| formula | symmetry | functional | formation energy per atom [eV per atom] |
|---|---|---|---|
| RbTiF5 | Imma | r²SCAN | -3.6 |